At the r2SCAN ΔSCF on r2SCAN+rVV10 geometries level, a surface O atom (bonded to H and Si, and to W of the adsorbate; donating an H bond to O; level with the adsorbate-free surface's top heavy atom) beside intact adsorbed WOF4 on (101)-oriented α-cristobalite SiO2 with a single-silanol surface concentration of 4.9 × 10¹⁴ cm⁻² (θ = 0.61 nm⁻²) (remark: its lab check passed, but had no case like this) shows a BE(O 1s) relative to E_vac of the surface prior to adsorption (single-line experimental calibration) of 539.37 eV, an O 1s core-level shift with respect to the substrate line of 1.39 eV, an initial-state contribution to the substrate-referenced oxygen 1s binding-energy shift of 1.14 eV and a relaxation contribution to the O 1s chemical shift with respect to the substrate peak of 0.25 eV.
According to HSE06 ΔSCF on r2SCAN+rVV10 geometries, a surface O atom (bonded to H and Hf; accepting an H bond from O, donating an H bond to O; 1.5 Å below the surface's top heavy atom; one of 2 alike) of amorphous HfO2 with 6.7 OH per nm² (remark: its lab check passed, but had no case like this; one small patch, and a learned potential made the glass) has an O 1s core ionization energy (vacuum-level reference, calibrated using one measured peak) of 535.17 eV and an O 1s core-level shift with respect to the substrate line of 0.82 eV.
At the HSE06 ΔSCF on r2SCAN+rVV10 geometries level, a surface O atom (bonded to 2 Al, and to C of the adsorbate; 0.3 Å above the adsorbate-free surface's top heavy atom) beside intact adsorbed hexafluoroacetylacetone (enol) on clean α-Al2O3(0001) slab (θ = 0.73 nm⁻²) (remark: its lab check passed, but had no case like this; at best metastable, as a reacted form is lower; a bond of the surface opens) shows a BE(O 1s) relative to E_vac of the surface prior to adsorption (single-line experimental calibration) of 537.39 eV and an O 1s core-level shift with respect to the substrate line of 2.16 eV.